formula	symmetry	system	functional	remark	result	measured
potassium dichloroargentate (KAgCl2)	P-4m2	-	r²SCAN	doubtful	atomic volume 26.6 Å³ per atom	-
Al3ZnY2	P3m1	-	PET-OMAD-S (machine-learned potential)	without LO-TO splitting	highest optical phonon frequency at Γ 360 cm-1	-
TiCsO6Br	P312	in the CsTiO6I lattice	PBEsol+DMFT	-	computed bandgap 2.44 eV	-
palladium diselenide (PdSe2)	P21/c	(001)-plane biaxial strain: +2%, cell clamped out of plane	r2SCAN+rVV10	-	strain energy per atom 5.295 meV per atom; avg. in-plane stress (+ = tension) 1.932 GPa	-
chalcopyrite CuGaSe2	I-42d	+1% biaxial strain in the (100) plane, other dimensions held	HSE06	-	computed Eg (direct) 1.283 eV; strain energy per atom 1.988 meV per atom; avg. in-plane stress (+ = tension) 1.389 GPa	CuGaSe2 (I-42d): band gap = 1.66 eV (bulk sample grown by CVD)
ZnLi2Cl2Br2	Cmmm	-	r²SCAN	without LO-TO splitting	highest optical phonon frequency at Γ 329 cm-1	-
Sc3P2Se	Immm	-	HSE06	-	atomic volume 19.1 Å³ per atom	-
WVSr2O6	Fm-3m	-	PBEsol	not the ground state	crystallographic density Dx 7.114 g/cm^3; average nearest-neighbour interatomic distance 2.104 Å; a-axis lattice constant 7.789 Å; mean distance d_avg of the 6 nearest atoms from the V site 1.940 Å	-
HfTa2C3	P-3m1	-	MACE-MPA-0 (machine-learned potential)	-	atomic volume 13.6 Å³ per atom	-
ordered In0.25Ga0.5Al0.25Sb	Amm2	-	r²SCAN	without LO-TO splitting	highest optical phonon frequency at Γ 313 cm-1	-
ordered GaAs0.25P0.25Sb0.5	I-4	under uniaxial strain of +0.5% in the [100] direction	r²SCAN	-	atomic volume 24.9 Å³ per atom	-
Al2BaSiSe6	P1	-1.2% (010) biaxial strain	r²SCAN	-	lowest optical phonon frequency at Γ (imaginary shown as negative) 48.32 cm-1	-
Y6AlGaSe4	C2/m	+0.5% biaxial strain in the (001) plane	PET-OMAD-S (machine-learned potential)	-	lowest optical phonon frequency at Γ (imaginary shown as negative) 65.25 cm-1	-
SnCoLa3	Pm-3m	-0.8% (111) biaxial strain	HSE06	-	DOS within ~0.2 eV of EF 0.587 states/eV per atom; strain energy per atom 1.348 meV per atom; avg. in-plane stress (+ = tension) -0.926 GPa	-
Ir4YMg	F-43m	-	PBEsol	without LO-TO splitting	highest optical phonon frequency at Γ 250 cm-1	-
YLaCd4	F-43m	in the Mg4LaY lattice	HSEsol	-	computed bandgap 0.00 eV	-
ordered Ca2AuAs0.5P0.5	P2/m	-	HISS	-	atomic volume 28.0 Å³ per atom	-
Nb2FeBa3O9	P-3m1	-	r²SCAN	-	formation enthalpy -2.98 eV/atom	-
ZnGa2STe2Se	P1	+1.6% biaxial strain in the (100) plane	PET-MAD-S 1.6 (machine-learned potential)	-	strain energy per atom 3.136 meV per atom; avg. in-plane stress (+ = tension) 1.152 GPa	-
MgSr2S3	P-3m1	-	PBEsol	-	lowest optical phonon frequency at Γ (imaginary shown as negative) 91.04 cm-1; average high-frequency dielectric constant 5.232; static refractive index n(0) averaged over directions 2.287; signed birefringence (nε − nω) 0.009	-
ScHfCu4	P4/mmm	-	PET-MAD-S 1.6 (machine-learned potential)	-	Voigt–Reuss–Hill shear modulus 40.14 GPa; modulus of elasticity (Hill average) 108.1 GPa; C11 135.5 GPa; C12 108.0 GPa; C13 96.67 GPa; C33 186.5 GPa	-
GaSc3O	Pm-3m	-	HISS+SOC	-	computed bandgap 0.00 eV	-
NiMo2Si2	P4/mbm	-	PBEsol	doubtful	basal-plane resistivity due to electron-phonon scattering at 300 K 108.2 μΩ cm; c-axis electron-phonon resistivity at 300 K 64.41 μΩ cm; electron-phonon coupling strength λ 0.342; electron mean free path at 300 K 3.151 nm	-
RaLi4Sb2	R-3m	-0.5% (0001) biaxial strain	PET-MAD-S 1.6 (machine-learned potential)	-	atomic volume 25.7 Å³ per atom	-